Computed values

amorphous In-Ga-Zn oxide (In:Ga:Zn = 2:1:1), O atom (bonded to 1 In, 1 Ga and 2 Zn at 1.97 to 2.25 Å), defect-free, quenched sample 7; HSE06 on r2SCAN geometries (remark: such values missed their lab check; a learned potential made the glass; the sign means little, as η is near 1); ¹⁷O quadrupolar coupling constant C_Q: -2.52 MHz
amorphous In-Zn-O with In:Zn = 1:2, O atom (bonded to 1 In and 3 Zn; 2.98 Å from the defect) at an O vacancy (charge +2; the missing O was bonded to 2 In and 2 Zn; nearest metals In at 2.2 Å, Zn at 2.3 Å, Zn at 2.4 Å, In at 2.6 Å and Zn at 3.4 Å); LAK on r2SCAN geometries (remark: such values missed their lab check; a learned potential made the glass; includes a lasting rearrangement of the glass); ¹⁷O quadrupolar coupling constant C_Q: -3.50 MHz
amorphous InGaZnO_x (In/Ga/Zn molar ratio 1/3/2), O atom (bonded to 2 In, 1 Ga and 1 Zn; 2.58 Å from the defect) at an O vacancy (charge 0; the missing O was bonded to 3 In and 1 Ga; nearest metals Ga at 1.7 Å, In at 2.2 Å, In at 2.5 Å, In at 2.6 Å and Zn at 3.1 Å); LAK on r2SCAN geometries (remark: such values missed their lab check; a learned potential made the glass); ¹⁷O quadrupolar coupling constant C_Q: 3.43 MHz
amorphous phase of InGaZnO4 (3 K/ps quench), O atom (bonded to 1 In, 1 Ga and 2 Zn at 1.98 to 2.22 Å), defect-free, quenched sample 7; r2SCAN with semicore states (remark: such values missed their lab check; a learned potential made the glass); ¹⁷O quadrupolar coupling constant C_Q: 2.35 MHz
amorphous In-Ga-Zn oxide (In:Ga:Zn = 2:1:2), O atom (bonded to 1 In and 3 Zn; 3.06 Å from the defect) at an O vacancy (charge +2; the missing O was bonded to 2 In and 2 Zn; nearest metals Zn at 1.8 Å, In at 2.3 Å, Zn at 2.9 Å, In at 2.9 Å and Zn at 3.2 Å); r2SCAN (remark: such values missed their lab check; a learned potential made the glass); ¹⁷O quadrupolar coupling constant C_Q: -2.81 MHz; η (EFG): 0.33
amorphous In-Zn oxide (In:Zn = 2:1), O atom (bonded to 2 In and 1 Zn; 3.14 Å from the defect) at an O vacancy (charge +2; the missing O was bonded to 3 In; nearest metals In at 2.1 Å, In at 2.6 Å, In at 3.4 Å, In at 3.5 Å and In at 3.5 Å); LAK on r2SCAN geometries (remark: such values missed their lab check; a learned potential made the glass); ¹⁷O quadrupolar coupling constant C_Q: 4.15 MHz
glassy Ga2O3, O atom (bonded to 3 Ga at 1.82 to 2.01 Å) (the higher in coupling of 2 such), defect-free, quenched sample 4; r2SCAN (remark: such values missed their lab check; a learned potential made the glass); ¹⁷O quadrupolar coupling constant C_Q: 6.29 MHz; η (EFG): 0.44
amorphous In-Ga-Zn oxide (In:Ga:Zn = 4:2:3), O atom (bonded to 3 In and 1 Zn; 3.09 Å from the defect) at an O vacancy (charge +2; the missing O was bonded to 2 In and 2 Ga; nearest metals Ga at 2.3 Å, In at 2.3 Å, Ga at 2.6 Å, In at 2.6 Å and In at 3.4 Å); HSE06 on r2SCAN geometries (remark: such values missed their lab check; a learned potential made the glass); ¹⁷O quadrupolar coupling constant C_Q: 1.54 MHz
amorphous In-Ga-O with In:Ga = 3:1, O atom (bonded to 4 In; 3.66 Å from the defect) at an O vacancy holding one H (charge +1; as H on metal; the missing O was bonded to 4 In; nearest metals In at 2.0 Å, In at 2.4 Å, In at 2.5 Å, In at 2.6 Å and In at 3.2 Å); r2SCAN (remark: such values missed their lab check; a learned potential made the glass); ¹⁷O quadrupolar coupling constant C_Q: -1.92 MHz; η (EFG): 0.55
amorphous InGaZnO_x (In/Ga/Zn molar ratio 3/1/2), O atom (bonded to 3 In and 1 Zn at 2.06 to 2.24 Å), defect-free, quenched sample 1; r2SCAN (remark: such values missed their lab check; a learned potential made the glass; the sign means little, as η is near 1); ¹⁷O quadrupolar coupling constant C_Q: 1.26 MHz; η (EFG): 0.96
amorphous In-Zn-O with In:Zn = 1:3, O atom (neighbours Zn at 1.90 Å (which has 4 O), Zn at 1.93 Å (4 O), In at 2.08 Å (5 O); 2.77 Å from the defect) at an O vacancy holding two H (charge 0; as two H on metals; the missing O was bonded to 1 In and 3 Zn; nearest metals Zn at 1.9 Å, Zn at 2.1 Å, Zn at 2.2 Å, In at 2.3 Å and Zn at 3.0 Å); LAK on r2SCAN geometries (remark: such values missed their lab check; a learned potential made the glass); ¹⁷O quadrupolar coupling constant C_Q: 4.71 MHz; η (EFG): 0.54
amorphous Ga-Zn-O with Ga:Zn = 1:2, O atom (bonded to 2 Ga and 1 Zn; 2.91 Å from the defect) at an O vacancy holding one H (charge -1; as H on metal; the missing O was bonded to 2 Ga and 2 Zn; nearest metals Ga at 1.8 Å, Zn at 2.6 Å, Zn at 2.8 Å, Zn at 3.3 Å and Zn at 3.4 Å); r2SCAN (remark: such values missed their lab check; a learned potential made the glass; metals trap two of the electrons, and in HSE06 such forms are almost never as stable as charge +1; includes a lasting rearrangement of the glass); ¹⁷O quadrupolar coupling constant C_Q: 4.51 MHz; η (EFG): 0.17